In2AlGaN4 (P3m1) by DFT-PBEsol → D_calc 6.026 g/cc, mean nearest-neighbor separation 1.975 angstrom, unit-cell parameter a 3.332 angstrom, c-axis lattice parameter 10.96 angstrom, average distance from Ga to its 4 nearest neighbors 1.991 angstrom, average distance from Al to its 4 nearest neighbors 1.965 angstrom
Hf3S4Se2 (P-3m1), Cu_i (q = 0), relative to the pure elements, supercell of 36 atoms by MACE-MPA-0+D3(BJ) (machine-learned potential) → formation energy E_f -0.03 eV